Simulation summary

Pd2AuH2 (I4/mmm) was studied in r²SCAN, where its magnetization M equals 0.00 μ_B/atom.

Within vdW-DF-cx, LiNbTeO6 (#143) is found to have a magnetization M of 0.00 μ_B/atom.

Within r2SCAN+rVV10, Ba3InSe4Cl (#140) is found to have a magnetization M of 0.00 μ_B/atom.

Within r²SCAN, NaTi2O3 (P-3m1) is found to have a magnetization M of 0.00 μ_B/atom.

Mg2Zn3Ge4P9 (#5) was studied in r²SCAN, where its magnetization M equals 0.00 μ_B/atom.

olivine-type Mg2SnSe4 was studied in HSE06, where its magnetization M equals 0.00 μ_B/atom.

LaAlSn (#63) was studied in r²SCAN, where its magnetization M equals 0.00 μ_B/atom.

Within r²SCAN, ReIrB4 (#187) is found to have a magnetization M of 0.00 μ_B/atom.

Within HSE06, NaZn2ScO4 (R-3m) is found to have a magnetization M of 0.00 μ_B/atom.

MgPtGa (#216) was studied in PBEsol, where its magnetization M equals 0.00 μ_B/atom.

Within r²SCAN, Ca3UO6 (P21/c) is found to have a magnetization M of 0.00 μ_B/atom.

NaBP2O7 (P21/c) was studied in r2SCAN+rVV10, where its magnetization M equals 0.00 μ_B/atom.